Si(100)-(2×1):Br with one Br per dimer Si atom, one impact of a neutral 50 eV Ar atom, incident along the normal, aimed at a point 0.1 Å from the highest Si atom, on a line that passes 0.77 Å from Br 2.1 Å above the top and 0.10 Å from Si at the top, slab at 0 K, depths below the host's highest atom, negative above it by r2SCAN molecular dynamics (remark: one trajectory, not a mean) → distance of the incident particle from the nearest target atom 0.8 fs into the simulation 3.85 Å, distance of the incident particle from the nearest target atom 5 fs into the simulation 3.22 Å, distance of the incident particle from the nearest target atom 9.2 fs into the simulation 2.60 Å, distance of the incident particle from the nearest target atom 13.5 fs into the simulation 2.00 Å, distance of the incident particle from the nearest target atom 18.2 fs into the simulation 1.51 Å, distance of the incident particle from the nearest target atom 20.7 fs into the simulation 1.45 Å
cubic ZrBaO₃ [Pm3̄m, #221], cubic perovskite structure, in tension along [111], other stresses relaxed by GGA-PBEsol → tensile stress (true) at 1% extension 2.15 GPa, tensile stress (true) at 2.5% extension 5.24 GPa, tensile stress (true) at 5% extension 10.1 GPa
subsurface interstitial O beneath the ferromagnetic Co(0001) surface, the most weakly bound atom of an adsorbed layer of 4.2 O atoms/nm² (2 per cell), with the others left on the surface, most stable site 2.15 to 4.3 Å deep by r2SCAN+rVV10 on rescaled rev-vdW-DF2 geometries (remark: the same calculation in rev-vdW-DF2 missed its lab check on pure metals) → energy relative to the adsorbed state O* 2.43 eV
amorphous multicomponent oxide with In, Ga and Zn cations in a mole ratio of 1:4:1, O atom (bonded to 1 In and 2 Ga; to 2 In and 2 Ga without the defect; 3.57 Å from the defect) at an O vacancy holding one H (charge -1; as H on metal; the missing O was bonded to 1 In and 2 Ga; nearest metals In at 1.8 Å, Ga at 1.8 Å, Ga at 2.4 Å, Ga at 3.2 Å and Ga at 3.3 Å) by LAK on r2SCAN geometries (remark: such values missed their lab check; a learned potential made the glass; metals trap two of the electrons, and in HSE06 such forms are almost never as stable as charge +1) → ¹⁷O quadrupole coupling C_Q (eQV_zz/h) 2.99 MHz
S adsorbed on clean ZrN(100), coverage 14.3 nm⁻², 0.84 nm² cell by r2SCAN+rVV10 (remark: a rebuilt layer, which a real surface needn't reach; from a provisional projection; its electronic state is in doubt; the slab may be too thin) → mean ICOHP in the unmodified structure for the back bonds to N that remain intact when surface Zr binds 4 added S and is lifted -3.58 eV, ICOHP_avg of retained Zr–N back bonds following the modification step (lifted surface Zr coordinated by 4 introduced S) -5.02 eV
amorphous multicomponent oxide with In, Ga and Zn cations in a mole ratio of 3:1:2, Zn atom (bonded to 6 O; 3.86 Å from the defect) at an O vacancy (charge 0; the missing O was bonded to 3 In; nearest metals In at 1.9 Å, In at 1.9 Å, In at 2.3 Å, Zn at 3.5 Å and Zn at 3.5 Å) by r²SCAN (remark: such values missed their lab check; a learned potential made the glass) → C_Q (e²qQ/h) of ⁶⁷Zn 14.9 MHz, η (EFG) 0.21
CH₂_ads → CH_ads + H_ads on aluminum-terminated Ni₂Al₃(101̄1) by harmonic transition-state theory on RPBE//rev-vdW-DF2 → log10 of the rate constant of the forward reaction in s⁻¹ at 200 °C -0.3, log10 of the rate constant of the forward reaction in s⁻¹ at 300 °C 2.1, log10 of the rate constant of the forward reaction in s⁻¹ at 400 °C 3.7, log10 of the backward rate constant in site⁻¹ s⁻¹ at 300 °C and unit coverages -2.7
reaction Ru(cymene)(chd)* → Ru(cyclo[CH2CHCHCHCHCH])(cymene)* + H* on Ru(10-15) precovered with 5.9 O per nm², 1.69 nm² cell, chd: 1,3-cyclohexadiene, cymene: p-cymene by optB88-vdW//rev-vdW-DF2 (remark: the same calculation in rev-vdW-DF2 missed its lab check on clean surfaces' barriers; the barrier may be far too high, as the path may not begin at the reactant's lowest pose; the layer rearranges into a higher form than its reference, and a lower one may exist; the search may have missed a lower arrangement of the layer; it binds differently on the clean surface) → transition-state energy relative to that on the clean surface, both referenced to the gas phase 2.76 eV
alpha-Al₂O₃, Coᵢ center, charge +2, spin 3/2, about Ci symmetry, nucleus: Co with 6 O at 1.98 to 1.99 Å and 2 Al at 2.25 Å, part of the defect and with the most spin by HSE (remark: not checked against measurements; the sign means little, as η is near 1) → ⁵⁹Co nuclear quadrupole coupling constant 142 MHz, quadrupole asymmetry parameter 0.94
GaAs [F-43m], Si on Ga's site at the Ga core of the Frank partial of vacancy type, Burgers vector 1/3⟨111⟩, line along ⟨110⟩, fault plane (111), lowest core structure found, one defect per 16.0 Å of line by HSE06 on r2SCAN geometries (remark: the same calculation in r2SCAN missed its lab check in Si; includes the potential of a charged line, which depends on the cell) → defect–dislocation binding energy for q = +1, positive for attraction 0.56 eV
hafnon (HfSiO₄), Sb_Hf center, charge -2, spin 1/2, about D2d symmetry, nucleus: Si with 4 O at 1.61 to 1.65 Å, 3.03 Å from the atom with the most spin, mean of 2 alike by HSE (remark: this charge is never the stable one; the isotropic part lacks core polarization) → isotropic HFCC of ²⁹Si 4.32 MHz, ²⁹Si dipolar hyperfine coupling T (A∥ = a_iso + 2T) -0.17 MHz
reaction Pt(CH3)3(Cp)* → Pt(CH3)3* + (Cp)* on Si-terminated PtSi(011) (axes b < a < c) precovered with 5.7 Cl per nm², 1.58 nm² cell by rev-vdW-DF2 (remark: this method missed its lab check on clean surfaces' barriers; the surface itself rearranges; the layer rearranges into a higher form than its reference, and a lower one may exist; the clean surface's value is doubtful; DFT didn't follow the whole path; it binds differently on the clean surface) → transition-state energy relative to that on the clean surface, both referenced to the gas phase 0.74 eV